Computed values

Q: What does DFT (r2SCAN) give for an O atom (bonded to 1 In and 2 Ga; 2.95 Å from the defect) at an O vacancy (charge 0; the missing O was bonded to 3 Ga; nearest metals Ga at 1.2 Å, Ga at 1.7 Å, Ga at 3.0 Å, Zn at 3.1 Å and Ga at 3.5 Å) in amorphous In-Ga-Zn-O (In:Ga:Zn = 1:4:1) (remark: not checked against measurements; a learned potential made the glass; with the core hole its sign may differ)?
A: The initial-state contribution to the O 1s binding energy shift from the average over O atoms in the defect-free film is -0.36 eV and the O 1s binding energy shift in the initial-state approximation, relative to the same atom without the defect is -0.08 eV.

Task: estimate the DFT (r2SCAN) result for an O atom (bonded to 2 In and 1 Ga; to 3 In and 1 Ga without the defect; 4.00 Å from the defect) at interstitial H (charge -1; as a hydroxyl; nearest metals In at 2.6 Å, In at 2.6 Å, Ga at 2.8 Å, Ga at 2.9 Å and In at 2.9 Å) in amorphous In-Ga mixed oxide with a molar In-to-Ga ratio of 2:1 (remark: not checked against measurements; a learned potential made the glass; it may ionize in a larger cell; metals trap two of the electrons, and in HSE06 such forms are almost never as stable as charge +1; includes a lasting rearrangement of the glass; without the cell's charged background, about 0.2 eV higher per unit of positive charge; with the core hole its sign may differ).
Answer: initial-state contribution to the O 1s binding energy shift from the average over O atoms in the defect-free film -0.20 eV and O 1s binding energy shift in the initial-state approximation, relative to the same atom without the defect -0.10 eV